DFT results

[r2SCAN-D4//ωB97X-D3(BJ)] the gas-phase dissociation PbH → Pb + H (remark: not checked against measurements; an atom's spin-orbit lowering may be too small): bond cleavage energy at 0 K = 1.95 eV
[ωB97M-V//ωB97X-D3(BJ)] reaction BF2(NH2)(g) → BF(NH2)(g) + F(g) (remark: not checked against measurements): bond cleavage energy at 0 K = 7.35 eV
[PBE0-D3(BJ)//ωB97X-D3(BJ)] reaction WO2F2(g) → WO2F(g) + F(g) (remark: not checked against measurements): bond cleavage energy at 0 K = 5.97 eV
[PBE0-D3(BJ)//ωB97X-D3(BJ)] gas-phase dissociation SiEt(OMe)3 → Si(OMe)3 + C2H5 (remark: not checked against measurements): bond cleavage energy at 0 K = 3.78 eV
[PBE0-D3(BJ)//ωB97X-D3(BJ)] reaction CHF3(g) → CF3(g) + H(g) (remark: not checked against measurements): bond cleavage energy at 0 K = 4.32 eV
[r2SCAN-D4//ωB97X-D3(BJ)] the gas-phase dissociation P(CF3)2 → P(CF3) + CF3 (remark: not checked against measurements): bond cleavage energy at 0 K = 2.64 eV
[r2SCAN-D4//ωB97X-D3(BJ)] gas-phase dissociation ReO3(OMe) → ReO2(OMe) + O (remark: not checked against measurements): bond cleavage energy at 0 K = 6.34 eV
[ωB97M-V//ωB97X-D3(BJ)] the gas-phase dissociation NbH2 → NbH + H (remark: not checked against measurements): bond cleavage energy at 0 K = 2.75 eV
[ωB97M-V//ωB97X-D3(BJ)] reaction WOS(g) → WS(g) + O(g) (remark: not checked against measurements; a ground state's spin is unsure; spin-contaminated): bond cleavage energy at 0 K = 6.84 eV
[PBE0-D3(BJ)//ωB97X-D3(BJ)] gas-phase dissociation Ir(EtCp) → Ir + EtCp (remark: not checked against measurements; includes a large, rough spin-orbit shift): bond cleavage energy at 0 K = 2.92 eV
[ωB97M-V//ωB97X-D3(BJ)] cleavage of the Ta(NH2)3–NH2 bond in gas-phase Ta(NH2)4 (remark: not checked against measurements): bond cleavage energy at 0 K = 3.97 eV
[r2SCAN-D4//ωB97X-D3(BJ)] reaction CHBrI2(g) → CHBrI(g) + I(g) (remark: not checked against measurements): bond cleavage energy at 0 K = 1.72 eV